Computed values

| Compound | Symmetry | Case | Theory | Remark | Result |
|---|---|---|---|---|---|
| cobalt phosphosulfide | Pmn2_1 | +2% uniaxial strain along [100] | revTPSS | - | elastic strain energy 3.707 meV per atom; σ_uniaxial (tensile > 0) 4.523 GPa |
| MgSbSe2I | C2/m | +1.6% uniaxial strain along [100], other dimensions held | DFT (PBEsol) | - | elastic strain energy 1.117 meV per atom; σ_uniaxial (tensile > 0) 0.820 GPa |
| CuBa2O2F | R-3m | +1% biaxial strain in the (0001) plane | DFT (PBEsol) | - | elastic strain energy 0.975 meV per atom; mean in-plane stress σ∥ (positive = tensile) 0.732 GPa |
| ordered PbSe0.5Te0.5 | Pmm2 | +2.4% uniaxial strain along [010], other dimensions held | GFN1-xTB (tight binding) | - | elastic strain energy 12.10 meV per atom; σ_uniaxial (tensile > 0) 5.485 GPa |
| Bi4Se3O4 | Amm2 | -1.2% biaxial strain in the (010) plane | DFT (PBEsol) | - | elastic strain energy 2.122 meV per atom; mean in-plane stress σ∥ (positive = tensile) -1.482 GPa |
| Ba2LaTaO6 | C2/m | -3% biaxial strain in the (001) plane | DFT (PBEsol) | - | elastic strain energy 15.95 meV per atom; mean in-plane stress σ∥ (positive = tensile) -5.487 GPa |
| MoZn3N4 | Pmn2_1 | -2% biaxial strain in the (001) plane | r²SCAN+SOC | - | elastic strain energy 9.059 meV per atom; mean in-plane stress σ∥ (positive = tensile) -6.108 GPa |
| NaO2Cl | C2/c | +1% uniaxial strain along [001], other dimensions held | r²SCAN+D3(BJ) | - | elastic strain energy 0.335 meV per atom; σ_uniaxial (tensile > 0) 0.741 GPa |
| In3AlN4 | P-43m | +2% biaxial strain in the (001) plane, other dimensions held | DFT (PBEsol) | - | elastic strain energy 10.23 meV per atom; mean in-plane stress σ∥ (positive = tensile) 5.989 GPa |
| Mg2Cd2SeTe3 | P3m1 | +4.5% shear strain between [1-100] and [11-20] | DFT (PBEsol) | - | elastic strain energy 2.566 meV per atom; tangential stress 0.572 GPa |
| PdLa2Mg2 | I4/mmm | +1.5% biaxial strain in the (001) plane | HSE06 hybrid DFT | - | elastic strain energy 2.286 meV per atom; mean in-plane stress σ∥ (positive = tensile) 0.804 GPa |
| SnPb4S3Se2 | Imm2 | -2% biaxial strain in the (100) plane | r2SCAN meta-GGA | - | elastic strain energy 7.333 meV per atom; mean in-plane stress σ∥ (positive = tensile) -2.215 GPa |
| Pd3Nb2 | Immm | +3% uniaxial strain along [010] | MACE-MPA-0 (machine-learned potential) | - | elastic strain energy 6.767 meV per atom; σ_uniaxial (tensile > 0) 4.605 GPa |
| Sc5LaO9 | Cm | -2.4% uniaxial strain along [010] | r2SCAN meta-GGA | - | elastic strain energy 5.073 meV per atom; σ_uniaxial (tensile > 0) -5.758 GPa |
| ordered Zn0.5Cd0.5At2 | P222_1 | +3.6% shear strain between [010] and [001] | DFT-LDA | doubtful: it relaxed to a cell whose proportions differ from the given one's by over 8% | elastic strain energy 1.743 meV per atom; tangential stress 0.391 GPa |
| CsKNaSb | P-3m1 | -4.5% uniaxial strain along [11-20], other dimensions held | DFT (PBEsol) | - | elastic strain energy 7.982 meV per atom; σ_uniaxial (tensile > 0) -1.487 GPa |
| hexagonal delafossite CuScO2 | - | +1.12% shear strain between [0001] and [11-20] | PET-OMAD-S (machine-learned potential) | - | elastic strain energy 0.028 meV per atom; tangential stress 0.076 GPa |
| MgSiO3 post-perovskite | Cmcm | -1% uniaxial strain along [010] | DFT (PBEsol) | - | elastic strain energy 0.981 meV per atom; σ_uniaxial (tensile > 0) -3.847 GPa |
| D022 Ni3V | I4/mmm | +1.12% shear strain between [100] and [001] | PET-OMat-S (machine-learned potential) | - | elastic strain energy 0.567 meV per atom; tangential stress 1.461 GPa |
| MgGeP2O8 | C2/m | -2% uniaxial strain along [001] | r²SCAN+D3(BJ) | - | elastic strain energy 1.703 meV per atom; σ_uniaxial (tensile > 0) -2.703 GPa |
| low cristobalite (silicon dioxide) | - | +2% biaxial strain in the (110) plane | PET-MAD-S 1.6 (machine-learned potential) | - | elastic strain energy 1.660 meV per atom; mean in-plane stress σ∥ (positive = tensile) 0.859 GPa |
| β-Ge3N4 | P63/m | -1% biaxial strain in the (10-10) plane | DFT (PBEsol) | - | elastic strain energy 2.672 meV per atom; mean in-plane stress σ∥ (positive = tensile) -3.490 GPa |
| AuV8 | I4/mmm | +2% biaxial strain in the (001) plane | PET-OMat-S (machine-learned potential) | - | elastic strain energy 7.618 meV per atom; mean in-plane stress σ∥ (positive = tensile) 4.282 GPa |
| In4BiSb2Se | I-42m | +1% biaxial strain in the (100) plane | PET-OMAD-S (machine-learned potential) | - | elastic strain energy 1.013 meV per atom; mean in-plane stress σ∥ (positive = tensile) 0.484 GPa |
| Al3Ga2O8 | C2/m | -2% biaxial strain in the (010) plane | SevenNet-0 (machine-learned potential) | - | elastic strain energy 7.716 meV per atom; mean in-plane stress σ∥ (positive = tensile) -6.197 GPa |
| zinc telluride | P6_422 | +2.25% uniaxial strain along [0001] | DFT-LDA | - | elastic strain energy 2.853 meV per atom; σ_uniaxial (tensile > 0) 1.673 GPa |
| zinc-blende GaN | F-43m | -2.4% biaxial strain in the (001) plane | Stillinger-Weber (force field) | - | elastic strain energy 13.95 meV per atom; mean in-plane stress σ∥ (positive = tensile) -8.311 GPa |
| TlNbOBr4 | C2 | +5.4% shear strain between [010] and [100] | rVV10 | - | elastic strain energy 2.915 meV per atom; tangential stress 0.626 GPa |
| Ti5NbC6 | P-3m1 | +3% uniaxial strain along [0001], other dimensions held | GFN1-xTB (tight binding) | - | elastic strain energy 11.20 meV per atom; σ_uniaxial (tensile > 0) 12.43 GPa |
| Ag6Mg4SrBa | P6/mmm | +1.5% biaxial strain in the (10-10) plane | PET-OMAD-S (machine-learned potential) | - | elastic strain energy 2.370 meV per atom; mean in-plane stress σ∥ (positive = tensile) 1.116 GPa |
| wurtzite boron nitride | - | +2.4% uniaxial strain along [1-100], other dimensions held | DFT (PBEsol) | - | elastic strain energy 9.484 meV per atom; σ_uniaxial (tensile > 0) 21.30 GPa |
| InHg2CuTe4 | Cm | +3.6% biaxial strain in the (010) plane, other dimensions held | vdW-DF | - | elastic strain energy 20.29 meV per atom; mean in-plane stress σ∥ (positive = tensile) 2.268 GPa |